When the reaction O-H* + RuCpEt(CO)2 → O-Ru(C5H5)(CO)2* + C2H6 (RuCpEt(CO)2 = dicarbonyl(cyclopentadienyl)(ethyl)ruthenium) at a full inhibitor layer of bis(dimethylamino)dimethylsilane (bound by SiMe2(NMe2)2 + H* → SiC4H12N* + C2H7N; 2.1 per nm²), less one molecule per cell, on amorphous SiO₂ with 4.1 OH/nm² (surface cell area 1.45 nm², p = 10 Pa) is calculated with transition-state theory on ωB97M-V//r²SCAN+rVV10 (remark: not checked against measurements; one patch of a glass that a learned potential made; the reference layer relaxed to a lower form; the slab has a lower form; with estimated vibrations), the base-10 logarithm of the per-site net rate in s⁻¹ at 150 °C, assuming no competing reactions is -12.8, the base-10 logarithm of the per-site net rate in s⁻¹ at 250 °C, assuming no competing reactions is -10.6 and the base-10 logarithm of the per-site net rate in s⁻¹ at 350 °C, assuming no competing reactions is -9.1.
When the reaction Hf(NMe2)4 → HfC8H24N4(H)* (in which the surface's O-H bond parts, with what it took from the surface in brackets; Hf(NMe2)4 = tetrakis(dimethylamido)hafnium) at a full inhibitor layer of octylphosphonic acid (bound by OctPO3H2 + OH* → PC8H17O3* + H* + H2O; 5.0 per nm²) on amorphous HfO₂ with 6.7 OH/nm² (surface cell area 1.19 nm², p = 10 Pa) is calculated with transition-state theory on r²SCAN+rVV10 (remark: not checked against measurements; from a constrained structure, not a true saddle; one patch of a glass that a learned potential made; the final products' energy is unknown; the reference layer relaxed to a lower form; with estimated vibrations), the base-10 logarithm of the per-site net rate in s⁻¹ at 150 °C, assuming no competing reactions is -115.1, the base-10 logarithm of the per-site net rate in s⁻¹ at 250 °C, assuming no competing reactions is -94.2 and the base-10 logarithm of the per-site net rate in s⁻¹ at 350 °C, assuming no competing reactions is -79.9.
When the reaction CH3O3S* → CH3O2S* + O* at a full inhibitor layer of methanesulfonic acid (bound by MeSO3H → CH3SO3* + ½ H2; 5.4 per nm²) on bare Cu(111) surface (1.48 nm² surface unit cell) is calculated with transition-state theory on optB88-vdW//r²SCAN+rVV10 (remark: r2SCAN+rVV10 missed its lab check on layers' densities and losses; faster ways of decomposing weren't searched; other bonds change too; the initial surface has a lower form; the product can fall back, so it assumes a further step that takes 1 s; the products may lie far above their lowest places; with estimated vibrations), the base-10 logarithm of the per-site net rate in s⁻¹ at 150 °C, assuming no competing reactions is -6.8, the base-10 logarithm of the per-site net rate in s⁻¹ at 250 °C, assuming no competing reactions is -5.5, the base-10 logarithm of the per-site net rate in s⁻¹ at 350 °C, assuming no competing reactions is -4.7 and the base-10 logarithm of the per-site net rate in s⁻¹ at 450 °C, assuming no competing reactions is -4.0.
We ran transition-state theory on rev-vdW-DF2//r²SCAN+rVV10 on the reaction Si2Cl6 → Si2Cl5* + Cl* at a full inhibitor layer of butanethiol (bound by BuSH → C4H9S* + ½ H2; 6.1 per nm²), less one molecule per cell, on bare W(110) surface (surface cell area 1.48 nm², p = 10 Pa) (remark: not checked against measurements; from a constrained structure, not a true saddle; other bonds change too; the inhibitors move aside, over an unknown barrier; the reference layer relaxed to a lower form; with estimated vibrations) and found that its base-10 logarithm of the per-site net rate in s⁻¹ at 250 °C, assuming no competing reactions is -18.9, its base-10 logarithm of the per-site net rate in s⁻¹ at 400 °C, assuming no competing reactions is -14.9 and its base-10 logarithm of the per-site net rate in s⁻¹ at 550 °C, assuming no competing reactions is -13.1.
We ran transition-state theory on optB88-vdW//r²SCAN+rVV10 on the reaction Ru(EtCp)2 → C14H17Ru* + H* (by C-H scission; Ru(EtCp)2 = bis(ethylcyclopentadienyl)ruthenium) at a full inhibitor layer of (dimethylamino)trimethylsilane (bound by SiMe3(NMe2) → SiC5H14N* + ½ H2; 2.2 per nm²) on bare Ru(101̄0) surface (surface cell area 0.92 nm², p = 10 Pa) (remark: not checked against measurements; assumes that the H is carried off; its electronic state is in doubt; r2SCAN+rVV10's magnetism here may be an artefact; with estimated vibrations) and found that its base-10 logarithm of the per-site net rate in s⁻¹ at 150 °C, assuming no competing reactions is 4.2, its base-10 logarithm of the per-site net rate in s⁻¹ at 250 °C, assuming no competing reactions is 4.1 and its base-10 logarithm of the per-site net rate in s⁻¹ at 350 °C, assuming no competing reactions is 3.9.
When the reaction Mo(CO)6 → Mo(CO)5* + CO* at a full inhibitor layer of pivalic acid (bound by tBuCOOH → C5H9O2* + ½ H2; 3.9 per nm²), less one molecule per cell, on clean (100) surface of TiN (surface cell area 1.78 nm², p = 10 Pa) is calculated with transition-state theory on r²SCAN+rVV10 (remark: not checked against measurements; its electronic state is in doubt; with estimated vibrations), the base-10 logarithm of the per-site net rate in s⁻¹ at 150 °C, assuming no competing reactions is -28.3, the base-10 logarithm of the per-site net rate in s⁻¹ at 250 °C, assuming no competing reactions is -23.3 and the base-10 logarithm of the per-site net rate in s⁻¹ at 350 °C, assuming no competing reactions is -19.8.